compound, case, theory, remark, "core-level W 4f7/2 binding energy (from the Fermi level, calibrated to one measured line) [eV]", core-level W 4f7/2 binding-energy shift (relative to the substrate's own line) [eV]
"W(110), with half a layer of O in threefold hollows (2×1)", surface W atom (bonded to 2 O and 10 W; 1.1 Å below the surface's top heavy atom; one of 8 alike), RPBE ΔSCF on r2SCAN+rVV10 geometries, "its lab check passed, but had no case like this", 31.72, 0.33